First-principles data

- tetragonal CdBeGe₂As₄ [I4̄], uniaxial [001] strain of -1%: PET-OMat-S (machine-learned potential) lowest optical phonon at the zone centre (negative if imaginary) 65.06 cm⁻¹
- monoclinic Hf₄Si₃Ge [Pm], constrained to the Pt₄Si₃Ge lattice: GGA-PBEsol lowest optical phonon at the zone centre (negative if imaginary) 72.47 cm⁻¹
- tetragonal YLaP₂ [P4/mmm]: HSE12s lowest optical phonon at the zone centre (negative if imaginary) 102.5 cm⁻¹
- cubic InTi₃N [Pm3̄m], +4.5% axial strain along [001] at fixed cross-section: DFT-LDA lowest optical phonon at the zone centre (negative if imaginary) 161.4 cm⁻¹
- NbPt [P4/mmm]: DFT-LDA lowest optical phonon at the zone centre (negative if imaginary) 145.2 cm⁻¹
- orthorhombic IrTi₅ [Cmmm]: r²SCAN lowest optical phonon at the zone centre (negative if imaginary) -131.6 cm⁻¹
- Rh2In2Sn [P-3m1], +1.5% biaxial strain in the (0001) plane: GGA-PBEsol lowest optical phonon at the zone centre (negative if imaginary) 100.6 cm⁻¹
- hexagonal Al₃Pd₂Y [P6/mmm]: PET-OMAD-S (machine-learned potential) lowest optical phonon at the zone centre (negative if imaginary) 104.0 cm⁻¹
- monoclinic CdCu₂SiSSe₃ [Cm], uniaxial [100] strain of +0.8%: PBE0 lowest optical phonon at the zone centre (negative if imaginary) 51.96 cm⁻¹
- rhombohedral AlAg₂NaF₆ [R3̄]: PET-MAD-S 1.6+D3(BJ) (machine-learned potential) lowest optical phonon at the zone centre (negative if imaginary) -26.17 cm⁻¹
- tetragonal AgSrBa₂ [P4/mmm]: GGA-PBEsol lowest optical phonon at the zone centre (negative if imaginary) 47.26 cm⁻¹, resistivity from phonons at 300 K (in the basal plane) 38.45 μΩ cm, resistivity from phonons at 300 K (along c) 66.59 μΩ cm, electron-phonon coupling constant λ 0.253, electrons' mean free path at 300 K 5.989 nm
- tetragonal AlHfSc₂N [P4/mmm]: GGA-PBEsol lowest optical phonon at the zone centre (negative if imaginary) 176.2 cm⁻¹, resistivity from phonons at 300 K (in the basal plane) 22.51 μΩ cm, resistivity from phonons at 300 K (along c) 23.66 μΩ cm, electron-phonon coupling constant λ 0.306, electrons' mean free path at 300 K 6.469 nm
- trigonal Mg₂STe [P3m1], uniaxial [0001] strain of -1%: HSE lowest optical phonon at the zone centre (negative if imaginary) 32.23 cm⁻¹
- Hf3GeO8 [I-42m]: HSE lowest optical phonon at the zone centre (negative if imaginary) 85.53 cm⁻¹
- tetragonal ZnCoPtZr [I4̄m2]: HSEsol lowest optical phonon at the zone centre (negative if imaginary) 140.9 cm⁻¹
- tetragonal MgNa₂SiTe₄ [I4̄2m]: GGA-PBEsol lowest optical phonon at the zone centre (negative if imaginary) 54.99 cm⁻¹
- LaIr2B2N [I4/mmm]: HSE03 lowest optical phonon at the zone centre (negative if imaginary) 104.2 cm⁻¹
- rhombohedral SnTeHBr [R3m]: rVV10 lowest optical phonon at the zone centre (negative if imaginary) 21.50 cm⁻¹
- cubic SnCuRuMg [F4̄3m]: PET-OMat-S (machine-learned potential) lowest optical phonon at the zone centre (negative if imaginary) 111.7 cm⁻¹
- ZrTi3S8 [R-3m], at 3 GPa: GGA-PBEsol lowest optical phonon at the zone centre (negative if imaginary) 64.53 cm⁻¹
- Hf3TaCN3 [Pm-3m]: GGA-PBEsol lowest optical phonon at the zone centre (negative if imaginary) 130.4 cm⁻¹
- orthorhombic SiGe [Amm2], applied [100]–[001] shear of +3%: GGA-PBEsol lowest optical phonon at the zone centre (negative if imaginary) 64.46 cm⁻¹
- rhombohedral ZnMg₄Se₅ [R3m], at a pressure of 1.5 GPa: r²SCAN lowest optical phonon at the zone centre (negative if imaginary) 32.96 cm⁻¹, mean electronic relative permittivity 4.637, long-wavelength refractive index (mean over directions) 2.153, birefringence (extraordinary less ordinary index) -0.031
- B5N2P2As [I-4m2], at 7.5 GPa: GGA-PBEsol lowest optical phonon at the zone centre (negative if imaginary) 172.2 cm⁻¹